Simulation summary

Formula, Space group, Case, Theory, V/N [Å3/atom]
ZrNi6Al, P4/mmm, -3% biaxial strain in the (110) plane, HSE06 hybrid DFT, 11.4
NiIn2, "I4/mcm, no. 140", -, DFT (PBEsol), 18.1